Computed values

We ran PBEsol on r²SCAN geometries on W migration by the vacancy mechanism in TiSi2 [Fddd] (on Ti's site, paired with a vacancy of Ti, axes a < b < c) (remark: the same calculation in r2SCAN missed its lab check) and found that its activation energy for diffusion with a frozen-in vacancy concentration is 5.43 eV.
We ran LAK on r²SCAN geometries on the 24 In atoms in amorphous InGaZnO4 of low density (4.75 g/cm³) (defect-free, quenched sample 3) (remark: such values missed their lab check, which had only other elements; a learned potential made the glass) and found that its site-averaged absolute value of C_Q for ¹¹⁵In (all In sites) is 202 MHz, its average absolute ¹¹⁵In NQCC (C_Q) across the 3 sites bonded to 4 O atoms is 291 MHz, its average absolute ¹¹⁵In NQCC (C_Q) across the 17 sites bonded to 5 O atoms is 190 MHz and its average absolute ¹¹⁵In NQCC (C_Q) across the 4 sites bonded to 6 O atoms is 189 MHz.
We ran DFT-HSE06 on the Cl_C defect in diamond (C) (charge 0, spin 3/2, about C2v symmetry, nucleus: C with 4 C at 1.52 to 1.55 Å, 4.58 Å from the atom with the most spin, mean of 2 alike) (remark: the ground state is unsure) and found that its isotropic ¹³C hyperfine coupling constant is 10.8 MHz, its axial component b of the carbon-13 hyperfine tensor (A∥ = a + 2b) is 0.91 MHz, its Voronoi spin population of the atom is 0.025 electrons, its local s-channel spin population (PAW-sphere projection) is 0.004 electrons and its site-projected net spin of p character (PAW sphere) is 0.011 electrons.
When zinc blende AlN with Lu on 25% of the cation sites (stress-free, one quasi-random Al36Lu12N48 cell) is calculated with r²SCAN+rVV10 (remark: not checked against measurements), the a is 4.546 Å.
We ran ωB97M-V/SMD//B3LYP-D4 with no outer waters on [AgI3]²⁻ in aqueous solution (trigonal planar, singlet) and found that its Ag partial atomic charge (IAO) is 0.48 e and its mean IAO ligand charge ⟨q(I)⟩ is -0.83 e.
We ran B2GP-PLYP-D3(BJ)//ωB97X-D3(BJ) on the gas-phase dissociative electron attachment e⁻ + SiMe2F(NHSiMe3) → SiMe2(NHSiMe3)⁻ + F (remark: not checked against measurements) and found that its 0 K thermochemical limit for the reaction is 5.96 eV.
We ran PBE0-D3(BJ)//ωB97X-D3(BJ) on dissociative electron attachment to gas-phase CoCl2(NH3) producing CoCl2⁻ and NH3 (remark: not checked against measurements) and found that its 0 K thermochemical limit for the reaction is -1.31 eV.
When atomic I on Co(0001) is calculated with detailed balance with unit sticking on rev-vdW-DF2 (remark: this method missed its lab check on binding energies), the base-10 logarithm of the desorption rate constant in s⁻¹ at 200 °C is -20.3, the base-10 logarithm of the desorption rate constant in s⁻¹ at 300 °C is -14.3 and the base-10 logarithm of the desorption rate constant in s⁻¹ at 400 °C is -10.1.
We ran HSE06 ΔSCF on a C atom (bonded to 3 Si at 1.88 Å; 0.0 Å from the defect's centre; 0.4 Å into the amorphous SiO2 from the interface at the Si face (0001) of 4H-SiC) at a C dangling bond (backed by three Si, a C adatom on the hollow site) (charge -1; 0.4 Å into the amorphous SiO2 from the interface at the Si face (0001) of 4H-SiC) in a stack of SiO2 on the polar faces of 4H-SiC (model 3) (remark: atoms' shifts narrowly missed their lab check; one small model of the interface; includes this model's interface dipole) and found that its C 1s BE shift (reference: mean peak position inside defect-free 4H-SiC) is -2.01 eV.
We ran ωB97M-V/SMD//B3LYP-D4 on Y–O bond cleavage in YCl2(H2O)-OY(OH)2(H2O) (a cluster model of Y2O3) by H3PO4 in aqueous solution (plus 3 explicit H2O, etchant conc. 1 M, route beginning with attachment of the incoming group to the metal) (remark: this method missed its lab check; the metal has fewer neighbors than in many solids, so may react far more easily than its film; the metal may hold too few waters; ωB97M-V's barriers on metals are below measured ones; forms with a further bridge, which can be much lower, were left out) and found that its electronic part (gas phase) of the Gibbs activation barrier at 25 °C is -96.9 kJ mol⁻¹, its continuum solvation term of the activation Gibbs energy ΔG‡ at 25 °C is 148.6 kJ mol⁻¹, its ZPE contribution to ΔG‡ at 25 °C is -5.2 kJ mol⁻¹, its thermal enthalpy contribution to ΔG‡ at 25 °C is -1.1 kJ mol⁻¹ and its entropic contribution (−TΔS‡) to the Gibbs free energy of activation at 25 °C is 2.8 kJ mol⁻¹.
We ran optB88-vdW//rev-vdW-DF2 on SiCl2F* dissociation to SiClF* and Cl* on NiSi(010) with mixed Ni/Si termination (indexed with b < a < c) (remark: the same calculation in rev-vdW-DF2 missed its lab check) and found that its forward activation barrier from the adsorbed reactant is 0.12 eV.
We ran rev-vdW-DF2 on the O_Ti defect 3.8 Å beneath the Si/Ti-terminated (0001) surface of Ti5Si3 (structural relaxation displaces oxygen from the site) (remark: this method missed its lab check on pure metals) and found that its E_sub (O from H2O(g) − H2(g), Ti to Ti(s)) is 2.47 eV.
When interstitial H near SiO2 on polar GaN faces (4.8 Å into GaN from interface 2, N face (000-1) of GaN against SiO2, bonded to 1 N at charge +1 and to 3 Ga at charge -1) is calculated with DFT-HSE06 (remark: one site in one model; a metastable level; this method missed its lab check), the trap energy E_T − E_V for the 0/-1 transition, with respect to the GaN valence band is 1.85 eV, the conduction band minimum of GaN minus the (0/-1) charge transition level is 1.36 eV, the Fermi level above the amorphous SiO2 VBM at which charge states 0 and -1 have equal formation energy is 2.93 eV and the E_c − E(0/-1), amorphous SiO2 is 4.55 eV.
We ran DFT-PBEsol on HfO2 [P21/c] (baddeleyite structure, axes a < b < c, β = 100°, in hydrostatic tension) and found that its σ_hyd (tensile, mean linear strain 0.8%) is 4.68 GPa, its σ_hyd (tensile, mean linear strain 1.4%) is 8.09 GPa, its σ_hyd (tensile, mean linear strain 1.7%) is 9.69 GPa, its σ_hyd (tensile, mean linear strain 2%) is 11.2 GPa, its σ_hyd (tensile, mean linear strain 2.5%) is 13.3 GPa and its σ_hyd (tensile, mean linear strain 3%) is 14.4 GPa.
When a Cl atom (bonded to Zr; one of 4 alike) of intact adsorbed ZrCl4 on OH- and H-passivated Si(100)-2×1 (one of each per dimer, OH lining one side of the row and H the other) (areal coverage of 0.85 per square nanometer) is calculated with r²SCAN on r²SCAN+rVV10 geometries, the Q_Bader of Cl (ground state) is -0.65 e, the net Bader charge of the core-ionized chlorine atom, core-hole charge included is 0.02 e and the Bader electron gain ΔN of the adsorbate in response to core ionization (overestimates the transferred charge) is 0.13.
We ran optB88-vdW//r²SCAN+rVV10 on the reaction Si-H* + HfCl4 → Si-Cl* + HfHCl3 on H-covered Si0.5Ge0.5(100)-(2×1) in which both atoms of every dimer carry one H each (cell footprint 1.22 nm²) (remark: r2SCAN+rVV10 missed its lab check on barriers; one random arrangement of the alloy) and found that its ΔE‡ (from the adsorbed state) is 1.14 eV and its transition-state level, with the zero of energy at the separated reactants is 0.53 eV.
When GaN (wurtzite), Li content 4.17% and Ti content 8.33% of cation sites (σ = 0, single SQS configuration, Ga42Ti4Li2N48) is calculated with DFT-PBEsol (remark: not checked against measurements), the static dielectric tensor component ε_11 = ε_22 at constant strain (3 ∥ c) is 10.98 and the c-axis static dielectric constant, strain-clamped is 12.36.
We ran HSE06 (relaxed in HSE06) + transition-state theory with r²SCAN prefactors on interstitial H in amorphous Ga-Zn oxide (Ga:Zn = 1:1) (162-atom sample no. 5) (remark: a learned potential made the glass; the activation energy is too high, to judge by measurements) and found that its base-10 logarithm of the defect diffusivity in cm²/s at 100 °C in the +1 charge state is -15.4, its base-10 logarithm of the defect diffusivity in cm²/s at 200 °C in the +1 charge state is -12.6, its base-10 logarithm of the defect diffusivity in cm²/s at 300 °C in the +1 charge state is -10.7 and its base-10 logarithm of the defect diffusivity in cm²/s at 400 °C in the +1 charge state is -9.4.
We ran r²SCAN-D4//ωB97X-D3(BJ) on the vapor-phase oxidative addition reaction between Ir(acac)(CO) and H2O yielding IrH(acac)(OH)(CO) (acac: acetylacetonate) (remark: the same calculation in ωB97M-V missed its lab check on transition metals' reaction enthalpies) and found that its ΔH_r(T = 298 K) is -131.6 kJ mol⁻¹.
When ZrO2 with the monoclinic P21/c structure and dual cation substitution by Y (6.25%) and Ta (6.25%) (coherent with the (001) plane of the polar phase at +2% biaxial strain, in its own most stable orientation, one SQS supercell (Zr28Y2Ta2O64)) is calculated with DFT-PBEsol (remark: not checked against measurements), the pseudocubic lattice parameter, shortest axis is 5.152 Å, the intermediate edge length of the pseudocubic cell is 5.160 Å and the longest pseudocubic lattice constant is 5.366 Å.
When the H_i–P_S pair in 2H-MoS2 (2H polytype, at the measured lattice, charge 0, atom: S with 3 Mo at 2.40 Å, 4.4 Å from the defect) is calculated with DFT-r2SCAN, the QTAIM atomic charge of S in the ground state is -0.63 e and the change in S Bader charge relative to the perfect crystal is -0.01 e.
When an O vacancy (charge +1; the missing O was bonded to 3 In; nearest metals In at 1.9 Å, In at 2.2 Å, In at 2.3 Å, Ga at 3.0 Å and Zn at 3.1 Å) in amorphous In-Ga-Zn oxide (In:Ga:Zn = 4:2:3) is calculated with LAK on r²SCAN geometries (remark: not checked against measurements; a learned potential made the glass; it may ionize in a larger cell; this form is never the stable one in HSE06), the root-mean-square width of the entire electron spin resonance spectrum arising from indium, gallium and hydrogen hyperfine interactions is 234.1 mT, the standard deviation σ of the entire In, Ga and H hyperfine pattern in ESR after removing the nucleus with the largest contribution is 65.0 mT and the spin participation number divided by the number of atoms in the cell (N ≈ 170) is 0.067.
When the gas-phase dissociative ionization e⁻ + AlMe2(OSiH3) → AlMe(OSiH3) + CH3⁺ + 2 e⁻ is calculated with ωB97M-V//ωB97X-D3(BJ) (remark: not checked against measurements), the 0 K thermochemical limit for the reaction is 13.36 eV.
When aniline adsorbed on clean amorphous Al2O3 (surface cell area 1.11 nm², p = 10 Pa) is calculated with transition-state theory on r²SCAN+rVV10 (remark: one patch of a glass that a learned potential made), the log10(θ) at adsorption-desorption equilibrium for the intact molecule, 250 °C, reactions ignored is 0.0.